At the B3LYP-D4/C-PCM with no outer waters level, [Fe(C$_7$H$_4$O$_3$)(H$_2$O)$_4$]+ in water (octahedral, sextet, ligand bound by 1 carboxyl O and 1 phenolic O; ligand, in any protonation state: salicylate) shows a bond length from Fe to the ligand's phenolic O of 1.871 Å, a bond length from Fe to the ligand's carboxyl O of 1.940 Å, a shortest bond length from Fe to water of 2.123 Å and a longest bond length from Fe to water of 2.149 Å.